First-principles data

compound	space group	case	functional	result
TlScTe2	R-3m	temperature: 600, bands: hse06, doping: 20	Boltzmann transport in two models of scattering (r2SCAN's bands fitted to HSE06's, with spin-orbit coupling)	two-signed Seebeck coefficient at 600 K -19 μV/K
mercury peroxide (HgO₂)	C2/m, #12	-	r2SCAN	two-signed Seebeck coefficient at 600 K 0 μV/K; complexity factor with 10²⁰ electrons per cm³ at 600 K 1.8; complexity factor with 10²⁰ holes per cm³ at 600 K 2.3
Hg2O	C2/c	temperature: 600, doping: 20	r2SCAN	two-signed Seebeck coefficient at 600 K 0 μV/K
As2Te2Se	R-3m	temperature: 600, doping: 20	r2SCAN	two-signed Seebeck coefficient at 600 K 70 μV/K